With r²SCAN, we obtain for holmium iron carbide (Ho$_2$FeC$_4$) (#72) a stiffness coefficient c$_{44}$ of 56.6 GPa, a stiffness coefficient c$_{55}$ of 76.5 GPa and a stiffness coefficient c$_{66}$ of 45.8 GPa.

Calculations on Eu$_3$As$_2$S$_8$ (#167) with r2SCAN+rVV10 yield an electron occupation of the 5d subshell per europium atom of 1.3, an electron occupation of the 4f subshell per europium atom of 6.9, a normalized first moment of the occupied Eu 4f projected density of states about the VBM of -0.07 eV, an electron occupation of the 4s subshell per arsenic atom of 1.3, a normalized first moment of the occupied As 4s projected density of states about the VBM of -13.70 eV and an electron occupation of the 4p subshell per arsenic atom of 2.7.